First-principles data

formula, symmetry, theory, formation energy referenced to the I-42m phases of K2MgGeSe4 and K2MgGeS4 [meV per atom]
K2MgGeSe2S2, C2, r2SCAN+rVV10, 5.810